DFT results

(NH4)2PtCl6 [Fm-3m, cubic] was studied in r²SCAN+rVV10, where its 2p-projected electron count per N site in the occupied bands equals 4.2, its normalized first moment of the occupied N 2p projected density of states about the VBM equals -7.58 eV, its 1s-projected electron count per H site in the occupied bands equals 0.4, its normalized first moment of the occupied H 1s projected density of states about the VBM equals -7.58 eV, its 5d-projected electron count per Pt site in the occupied bands equals 8.0 and its normalized first moment of the occupied Pt 5d projected density of states about the VBM equals -3.26 eV.
SrCo2(HAsO4)(AsO4)(OH)·H2O [P21/c, monoclinic] was studied in r²SCAN+U, where its convex hull distance ΔE_hull equals 0.0 meV atom⁻¹ and its D_calc equals 4.29 g/cm3.